Compound, Case, Theory, Remark, Ta 4f7/2 core-level binding energy relative to EF (calibrated against one experimental peak) [eV]
distorted form of the adsorbate-free c-TaN(100) surface, "surface Ta atom (bonded to 5 N, and to S of the adsorbate; 0.7 Å below the adsorbate-free surface's top heavy atom) beside intact adsorbed thiophene, adsorbate coverage of 0.65 per nm²", r2SCAN ΔSCF on r2SCAN+rVV10 geometries, "its lab check passed, but had no case like this; the thin slab distorts; the surface is metastable, as it has a lower form; the slab is probably too thin, so it may be 0.4 eV off; its calibration, in a metal, may not carry over", 23.90